Calculated properties

HSE06 on r2SCAN geometries gives As-site-doped AlAs (F-43m) with 6.8×10²⁰ S atoms per cm³ (3.12% of that sublattice) (periodic array of neutral dopants, at the undoped r2SCAN lattice, no spin-orbit coupling) (remark: not checked against measurements) a Fermi level above the conduction band edge (undoped host with as many electrons in jellium) of 0.344 eV.